Computed values

| formula | symmetry | case | method | remark | result | measured |
|---|---|---|---|---|---|---|
| Rb4Ge(P2S6)2 | C2/c | on the r2SCAN+rVV10 structure | HISS | - | theoretical minimum direct band gap 3.67 eV | - |
| rock salt rubidium iodide | - | on the r2SCAN+rVV10 structure | GLLB-SC | - | theoretical E_gap 7.35 eV | band gap 6.3 eV (rock salt, mostly low-temperature values) |
| chromium gallium carbide | P63/mmc | - | revPBE+D3 | - | elastic stiffness constant C33 361 GPa; elastic stiffness constant C44 152 GPa; elastic stiffness constant C66 136 GPa | - |
| chalcopyrite-type ZGP | - | - | PBE+D3 | - | theoretical minimum direct band gap 1.37 eV | smallest direct gap 2.34 eV (300 K, reflectance spectra) |
| scandium aluminate perovskite | Pnma | - | AM05 | - | G_iso 123 GPa; Young's modulus (isotropic average) 310 GPa; Poisson's ratio (polycrystalline average) 0.261; elastic stiffness constant C11 441 GPa; elastic stiffness constant C12 151 GPa; elastic stiffness constant C13 136 GPa | shear modulus 140 GPa (perovskite, isotropic aggregate value) |
| LiI | Fm-3m | on the r2SCAN+rVV10 structure | r²SCAN+rVV10 with independent particles and G0W0's gap, at long wavelengths | - | refractive index 1.93; linear birefringence 0.000 | refractive index 1.96 (NaCl type, single crystal, at 470 nm) |
| wurtzite BeO | P63mc | - | RPBE | of the electrons alone, at long wavelengths | refractive index 1.76; linear birefringence 0.0185 | refractive index 1.725 (bromellite), size of the birefringence 0.014 (single crystal) |
| RbSb | P212121 | on the r2SCAN+rVV10 structure | G₀W₀@r²SCAN, plus r²SCAN's shift by spin-orbit coupling | - | theoretical minimum direct band gap 1.41 eV | band gap 0.88 eV |